- pyrite-type RhSe2: PBE formation energy from the elements -0.40 eV atom⁻¹
- In2GaSe4 [P3m1], sheet, 1 layer: optB88-vdW formation energy from the elements -0.48 eV atom⁻¹
- monoclinic ordered Si0.5Ge2.5N4 [Pm, No. 6]: LDA (remark: doubtful: it includes the strain energy of another functional's geometry) formation energy from the elements -0.60 eV atom⁻¹
- CdIn2Se2S2 [C2]: r2SCAN formation energy from the elements -0.75 eV atom⁻¹
- tetragonal YSc2N3 [I4/mmm, No. 139]: PBEsol formation energy from the elements -1.96 eV atom⁻¹
- triclinic Ta2NbWO8 [P-1, No. 2]: LDA (remark: doubtful: it includes the strain energy of another functional's geometry) formation energy from the elements -2.93 eV atom⁻¹
- rock salt TiN [Fm-3m, No. 225]: PBEsol formation energy from the elements -1.91 eV atom⁻¹ [experiment: formation enthalpy -337.6 kJ/mol, or -1.749 eV/atom (osbornite, 298 K)]
- Ga2PSb [P3m1]: PBE formation energy from the elements -0.20 eV atom⁻¹